{"compound": "Pd2GeSb", "space_group": "Pmc21, orthorhombic", "method": "r²SCAN", "bulk resistivity times mean free path along the axis where the product is largest [×10⁻¹⁶ Ω m²]": 16.4}
{"compound": "Ca2Mg5As3N2", "space_group": "I4/mmm, tetragonal", "method": "r²SCAN", "bulk resistivity times mean free path along the axis where the product is largest [×10⁻¹⁶ Ω m²]": 64.5}
{"compound": "Y2Zr3Ni2", "space_group": "C2/m, monoclinic", "method": "r²SCAN", "bulk resistivity times mean free path along the axis where the product is largest [×10⁻¹⁶ Ω m²]": 27.0}
{"compound": "Ti3Co2Sn3", "space_group": "P-62m, hexagonal", "method": "r²SCAN", "bulk resistivity times mean free path along the axis where the product is largest [×10⁻¹⁶ Ω m²]": 26.3}